DFT results

Task: estimate the r2SCAN result for the (012) surface of TaNi3 (Pmmn) (no spin).
Answer: specific surface energy 2.71 J/m²